MACE-MPA-0 (machine-learned potential) gives rhombohedral Mg$_2$LaBiO$_6$ in R3 (ordered R3 structure with 50% unlike-atom pairs) a ΔH$_f$ of -2.36 eV per atom.

DFT-HSE06 predicts that trigonal TaSn$_4$S$_8$Se$_2$ in P3m1 (remark: doubtful: it includes the strain energy of another functional's geometry) has a ΔH$_f$ of -0.49 eV per atom.

PET-OMat-S (machine-learned potential) predicts that orthorhombic TaCr$_2$InB$_4$ in Pmmm has a ΔH$_f$ of -0.33 eV per atom.

DFT-PBEsol gives orthorhombic thallium gallium ditelluride in Ama2 a ΔH$_f$ of -0.20 eV per atom.

MACE-MPA-0 (machine-learned potential) gives Au4Ag4Sn in I4/mmm a ΔH$_f$ of -0.06 eV per atom.

TM gives hexagonal Nb$_4$GaC$_3$ in P6$_3$/mmc (remark: doubtful: it includes the strain energy of another functional's geometry) a ΔH$_f$ of -0.70 eV per atom.

DFT-PBEsol predicts that monoclinic Hf$_2$InTe$_4$ in P2/m has a ΔH$_f$ of -0.65 eV per atom.

DFT-r2SCAN predicts that monoclinic ordered Ta$_{0.5}$Nb$_{0.5}$N in Pc has a ΔH$_f$ of -1.33 eV per atom.

rev-vdW-DF2 predicts that trigonal In$_2$Zn$_2$O$_5$ in P$\bar{3}$m1 has a ΔH$_f$ of -1.46 eV per atom.

DFT-r2SCAN gives rhombohedral BaPbSeTe in R3m a ΔH$_f$ of -1.40 eV per atom.

DFT-HSE06 predicts that CdHg2ZnTe4 in I-4 has a ΔH$_f$ of -0.43 eV per atom.

DFT-r2SCAN gives WMo2CrC4 in Imm2 (Imm2 order with 67% unlike pairs) a ΔH$_f$ of -0.09 eV per atom.

DFT-HSE06 gives AuSbO2 in R-3m a ΔH$_f$ of -0.51 eV per atom.

DFT-PBEsol gives orthorhombic CaSnBi$_2$O$_8$ in Imm2 a ΔH$_f$ of -1.45 eV per atom.

rev-vdW-DF2 gives cubic HgMoF$_6$ in Fm$\bar{3}$m a ΔH$_f$ of -2.16 eV per atom.

DFT (LDA) gives Ti3VO8 in C222 (remark: doubtful: it includes the strain energy of another functional's geometry) a ΔH$_f$ of -3.38 eV per atom.

rev-vdW-DF2 gives monoclinic ZrTiSSe$_3$ in Pm a ΔH$_f$ of -1.32 eV per atom.

PET-OMat-S (machine-learned potential) gives Ag4InSn2Sb in I4/mmm a ΔH$_f$ of 0.16 eV per atom.

DFT-PBEsol predicts that tetragonal ordered Hf$_{0.8}$Zr$_{0.2}$Co in P4/mmm has a ΔH$_f$ of -0.39 eV per atom.

PET-MAD-S 1.6 (machine-learned potential) predicts that trigonal PdAuAl$_2$ in P$\bar{3}$m1 has a ΔH$_f$ of -0.48 eV per atom.

PET-OMAD-S (machine-learned potential) predicts that cubic Na$_3$VTe$_4$ in I$\bar{4}$3m has a ΔH$_f$ of -0.53 eV per atom.

DFT (LDA) gives tetragonal aluminium monoselenide in I4/mmm a ΔH$_f$ of -0.60 eV per atom.

DFT-r2SCAN predicts that hexagonal InGaS$_3$ in P6$_3$/mmc has a ΔH$_f$ of -0.65 eV per atom.

PET-OMAD-S (machine-learned potential) gives trigonal Zr$_3$S$_2$Se$_2$Te$_2$ in P$\bar{3}$m1 (ordered P$\bar{3}$m1 structure with 17% unlike-atom pairs) (remark: doubtful: it includes the strain energy of another functional's geometry) a ΔH$_f$ of -1.27 eV per atom.

DFT-PBEsol gives MoPt4 in R-3m a ΔH$_f$ of -0.14 eV per atom.

optB88-vdW gives tetragonal GeCO$_4$ in I$\bar{4}$ (remark: doubtful: it includes the strain energy of another functional's geometry) a ΔH$_f$ of -1.29 eV per atom.

DFT (LDA) gives orthorhombic In$_3$BP$_4$ in Amm2 a ΔH$_f$ of 0.01 eV per atom.

DFT-PBEsol predicts that rhombohedral Y$_2$AlCo$_3$ in R$\bar{3}$m has a ΔH$_f$ of -0.31 eV per atom.

DFT-r2SCAN gives cubic Na$_2$AgRhCl$_6$ in Fm$\bar{3}$m a ΔH$_f$ of -1.17 eV per atom.

DFT-r2SCAN gives tetragonal Ba$_2$Au$_3$Sn$_4$As in P$\bar{4}$m2 a ΔH$_f$ of -0.61 eV per atom.

DFT-PBEsol predicts that tetragonal Ba$_2$PdHg$_3$Ga$_4$ in P$\bar{4}$m2 has a ΔH$_f$ of -0.47 eV per atom.

PET-OMat-S (machine-learned potential) predicts that tetragonal Cu$_2$CoPbSe$_4$ in I$\bar{4}$2m has a ΔH$_f$ of -0.20 eV per atom.